HSE06 hybrid DFT predicts that CdSe2O5 (#60) has a computed bandgap energy of 4.78 eV.
r2SCAN meta-GGA predicts that ScHf2IrGeAs (#59) has a computed bandgap energy of 0.00 eV.
HSE06 hybrid DFT predicts that ZnCl2 (P21/c) has a computed bandgap energy of 5.57 eV.
r2SCAN meta-GGA predicts that MgNiInRhO6 (R3) has a computed bandgap energy of 0.00 eV.
r2SCAN meta-GGA predicts that Ba3Si4Se (#161) has a computed bandgap energy of 1.51 eV.
r2SCAN meta-GGA predicts that Y4Hf4N9 (#71) has a computed bandgap energy of 0.00 eV.
HSE06 hybrid DFT predicts that AgNb2O6 (#14) has a computed bandgap energy of 2.03 eV.
HSE06 hybrid DFT predicts that K2NiF4-type Ca2SiO4 (I4/mmm) has a computed bandgap energy of 6.13 eV.
HSE06 hybrid DFT gives Li2CaSiO4 (#121) a computed bandgap energy of 7.23 eV.
HSE06 hybrid DFT predicts that MgAs2 (#98) has a computed bandgap energy of 1.49 eV.
HSE06 hybrid DFT gives Gd2MgSiO6 (#14) a computed bandgap energy of 6.92 eV.
r2SCAN+U gives K2FeAlO4 (#29) a computed bandgap energy of 3.56 eV.